Computed values

We ran RPBE on r²SCAN geometries on La solute in CoSi2 (cobalt disilicide) (space group Fm-3m) (rich limits set by the pure elements or spontaneous vacancies, ignoring other compounds) (remark: the same calculation in r2SCAN missed its lab check; this route is in doubt) and found that its equilibrium activation energy of diffusion by Si vacancies, from its most stable site (Co-rich) is 0.94 eV and its equilibrium activation energy of diffusion by Si vacancies, from its most stable site (Si-rich) is 1.56 eV.
We ran PBEsol on r²SCAN geometries on Ca solute in TiSi (titanium monosilicide) (space group Pnma) (rich limits set by the pure elements or spontaneous vacancies, ignoring other compounds) (remark: the same calculation in r2SCAN missed its lab check; this route is in doubt) and found that its equilibrium activation energy of diffusion by Si vacancies, from its most stable site (Ti-rich) is 3.40 eV and its equilibrium activation energy of diffusion by Si vacancies, from its most stable site (Si-rich) is 8.53 eV.